bare ruthenium(0001), bis(ethylcyclopentadienyl)ruthenium adsorbed on a full inhibitor layer of FC6H4NH2 (bound by FC6H4NH2 → C6H5NF* + ½ H2; 2.5 per nm²), less one molecule per cell,, 1.57 nm² cell
functional: transition-state theory on optB88-vdW//r2SCAN+rVV10
remark: not checked against measurements; with estimated vibrations
Arrhenius desorption activation energy of the intact molecule at 250 °C: 1.06 eV
common logarithm of k_des in s⁻¹ for the molecularly adsorbed species leaving intact at 150 °C: 5.6
common logarithm of k_des in s⁻¹ for the molecularly adsorbed species leaving intact at 250 °C: 8.0
common logarithm of k_des in s⁻¹ for the molecularly adsorbed species leaving intact at 350 °C: 9.6

amorphous SiO2 with 4.1 OH per nm², tris(methylcyclopentadienyl)yttrium adsorbed on a full inhibitor layer of (dimethylamino)trimethylsilane (bound by SiMe3(NMe2) + H* → SiC3H9* + C2H7N; 2.8 per nm²), 1.45 nm² cell
functional: transition-state theory on HSE06-D3(BJ)//r2SCAN+rVV10
remark: not checked against measurements; one patch of a glass that a learned potential made; the slab has a lower form; with estimated vibrations
Arrhenius desorption activation energy of the intact molecule at 250 °C: 0.70 eV
common logarithm of k_des in s⁻¹ for the molecularly adsorbed species leaving intact at 150 °C: 9.9
common logarithm of k_des in s⁻¹ for the molecularly adsorbed species leaving intact at 250 °C: 11.5
common logarithm of k_des in s⁻¹ for the molecularly adsorbed species leaving intact at 350 °C: 12.6

bare W(110), bis(cyclopentadienyl)dimethylhafnium adsorbed on a full inhibitor layer of aniline (bound by aniline → C6H6N* + ½ H2; 2.7 per nm²), less one molecule per cell,, 1.48 nm² cell
functional: transition-state theory on r2SCAN+rVV10
remark: not checked against measurements; with estimated vibrations
Arrhenius desorption activation energy of the intact molecule at 250 °C: 0.98 eV
log10 of the attempt frequency for molecular desorption in s⁻¹ at 250 °C: 17.8
common logarithm of k_des in s⁻¹ for the molecularly adsorbed species leaving intact at 150 °C: 6.1
common logarithm of k_des in s⁻¹ for the molecularly adsorbed species leaving intact at 250 °C: 8.4
common logarithm of k_des in s⁻¹ for the molecularly adsorbed species leaving intact at 350 °C: 9.9

bare a-HfO2, HfCl4 adsorbed on a full inhibitor layer of aniline (bound by aniline → C6H6N* + H*; 1.7 per nm²), 1.19 nm² cell
functional: transition-state theory on HSE06-D3(BJ)//r2SCAN+rVV10
remark: not checked against measurements; one patch of a glass that a learned potential made; with estimated vibrations
Arrhenius desorption activation energy of the intact molecule at 250 °C: 2.54 eV
common logarithm of k_des in s⁻¹ for the molecularly adsorbed species leaving intact at 150 °C: -13.2
common logarithm of k_des in s⁻¹ for the molecularly adsorbed species leaving intact at 250 °C: -7.4
common logarithm of k_des in s⁻¹ for the molecularly adsorbed species leaving intact at 350 °C: -3.5

amorphous Al2O3 with 7.2 OH per nm², MoCl5 adsorbed on a full inhibitor layer of benzoic acid (bound by PhCOOH + OH* → C7H5O2* + H2O; 4.5 per nm²), less one molecule per cell,, 1.11 nm² cell
functional: transition-state theory on rev-vdW-DF2//r2SCAN+rVV10
remark: not checked against measurements; one patch of a glass that a learned potential made; the slab has a lower form; with estimated vibrations
Arrhenius desorption activation energy of the intact molecule at 400 °C: 0.55 eV
common logarithm of k_des in s⁻¹ for the molecularly adsorbed species leaving intact at 250 °C: 11.2
common logarithm of k_des in s⁻¹ for the molecularly adsorbed species leaving intact at 400 °C: 12.4
common logarithm of k_des in s⁻¹ for the molecularly adsorbed species leaving intact at 550 °C: 13.2

clean (100) surface of TiN, Mo(CO)6 adsorbed on a full inhibitor layer of 1-hexyne (bound by BuCCH → C6H9* + ½ H2; 5.6 per nm²), less one molecule per cell,, 1.78 nm² cell
functional: transition-state theory on rev-vdW-DF2//r2SCAN+rVV10
remark: not checked against measurements; with estimated vibrations
Arrhenius desorption activation energy of the intact molecule at 250 °C: 0.39 eV
common logarithm of k_des in s⁻¹ for the molecularly adsorbed species leaving intact at 150 °C: 11.7
common logarithm of k_des in s⁻¹ for the molecularly adsorbed species leaving intact at 250 °C: 12.6

bare Mo(110), MoO2Cl2 adsorbed on a full inhibitor layer of iodoethane (bound by EtI → C2H5* + I*; 2.6 per nm²), 1.54 nm² cell
functional: transition-state theory on optB88-vdW//r2SCAN+rVV10
remark: not checked against measurements; the inhibitors move aside, over an unknown barrier; with estimated vibrations
Arrhenius desorption activation energy of the intact molecule at 400 °C: 2.43 eV
common logarithm of k_des in s⁻¹ for the molecularly adsorbed species leaving intact at 250 °C: -5.3
common logarithm of k_des in s⁻¹ for the molecularly adsorbed species leaving intact at 400 °C: 0.0
common logarithm of k_des in s⁻¹ for the molecularly adsorbed species leaving intact at 550 °C: 3.3

amorphous TiO2 film surface with an areal OH density of 4.1/nm², TiCl4 adsorbed on a full inhibitor layer of (dimethylamino)trimethylsilane (bound by SiMe3(NMe2) + H* → SiC3H9* + C2H7N; 3.4 per nm²), less one molecule per cell,, 1.46 nm² cell
functional: transition-state theory on rev-vdW-DF2//r2SCAN+rVV10
remark: not checked against measurements; it binds more strongly between the inhibitors; one patch of a glass that a learned potential made; rates may be too high at low temperature; with estimated vibrations
Arrhenius desorption activation energy of the intact molecule at 250 °C: 0.69 eV
common logarithm of k_des in s⁻¹ for the molecularly adsorbed species leaving intact at 150 °C: 9.8
common logarithm of k_des in s⁻¹ for the molecularly adsorbed species leaving intact at 250 °C: 11.4
common logarithm of k_des in s⁻¹ for the molecularly adsorbed species leaving intact at 350 °C: 12.4